MgCd3Zn4O8 (Pm, no. 6), +1.5% uniaxial strain along [001] by GGA-PBEsol (remark: doubtful: the gap is so narrow that the bands may be inverted) -> conduction-band effective mass 0.09 m0
Sr2HfTiO6 (P4/mmm, no. 123) by AM05 (remark: doubtful) -> conduction-band effective mass 0.65 m0
InScAlN3 (P3m1, no. 156) by GGA-PBEsol -> conduction-band effective mass 0.25 m0
Mg2TiO4 (Fd-3m), on the lattice of Mg2SiO4 by rev-vdW-DF2 -> conduction-band effective mass 2.11 m0
ScTaO4 (P21), +4.5% biaxial strain in the (100) plane by LDA -> conduction-band effective mass 1.44 m0
LuScSi2O7 (C2, no. 5), +5.4% shear strain between [010] and [001] by WC -> conduction-band effective mass 2.12 m0
Mg2ZnO3 (P-3m1, no. 164), +1% uniaxial strain along [0001] by GGA-PBE -> conduction-band effective mass 0.30 m0
LiBiCr4O8 (I-4m2, no. 119) by PW91 -> conduction-band effective mass 0.83 m0
Zn4SSe2Te (Pm, no. 6) by GGA-PBEsol -> conduction-band effective mass 0.11 m0
Rb2NaInF6 (Fm-3m, no. 225) by optB88-vdW -> conduction-band effective mass 0.58 m0
MgZn2O3 (Imm2, no. 44), at 5 GPa by vdW-DF-cx -> conduction-band effective mass 0.24 m0
TaNbO5 (Cm, no. 8), -0.75% biaxial strain in the (001) plane by GGA-PBE -> conduction-band effective mass 0.79 m0